| Crystal | Case | Functional | Remark | Result |
|---|---|---|---|---|
| a-InGaZnO<sub>4</sub> (cooling rate 270 K/ps) | Ga atom (bonded to 5 O; 3.33 Å from the defect) at an O vacancy holding one H (charge -1; as H on metal; the missing O was bonded to 2 In and 2 Ga; nearest metals Ga at 2.1 Å, In at 2.4 Å, Ga at 2.4 Å, In at 2.8 Å and In at 3.2 Å) | LAK on r2SCAN geometries | such values missed their lab check; a learned potential made the glass; it may ionize in a larger cell; metals trap two of the electrons, and in HSE06 such forms are almost never as stable as charge +1; includes a lasting rearrangement of the glass | quadrupole interaction constant C_Q of the ⁷¹Ga nucleus 15.6 MHz |
| the reaction CH2CHCHC* → CHCHCHC* + H* on Co/Si-terminated CoSi(100) | - | optB88-vdW//rev-vdW-DF2 | the same calculation in rev-vdW-DF2 missed its lab check | reaction barrier measured from the adsorbed reactant 0.40 eV |
| near-interface V_O, monoclinic ZrO<sub>2</sub>(001) on amorphous SiO<sub>2</sub> | 5.9 Å into monoclinic ZrO<sub>2</sub> from interface 1, site bonded to 3 Zr | DFT (r2SCAN) | one site in one model; shallow levels aren't counted | equilibrium defect charge state for E<sub>F</sub> at the monoclinic ZrO<sub>2</sub> VBM 2 e; stable charge with the Fermi level at the CBM of monoclinic ZrO<sub>2</sub> 0.00 e |
| hydroxylated α-Al2O3(0001), with 15.3 bridging OH per nm² | C atom (bonded to 3 H and O; one of 4 alike) of intact adsorbed Sn(OMe)4, coverage 0.73 per nm² | PBEsol ΔSCF on r2SCAN+rVV10 geometries | its lab check passed, but had no case like this | C 1s core-level binding energy (CLBE, from the surface's pre-adsorption vacuum level, aligned to one measured peak) 290.50 eV |